amorphous InGaZnO4 network, reaction In-O + H2O → In-OH + H-O of one molecule with one In-O bond, at one 2.13 Å bond picked for a low transition state, with the attacked In bonded to 5 O, and the leaving O to 1 Ga and 2 In at angles of 94° and 120° to the bond, at the transition state | r2SCAN+rVV10 (remark: a learned potential made the glass; the attacked bond doesn't fully break) | QTAIM charge of the attacked In center: 1.93 e | Bader charge of the leaving oxygen: -1.32 e | partial charge (Bader) on the molecule's O: -1.32 e | Bader charge of the transferred hydrogen: 0.63 e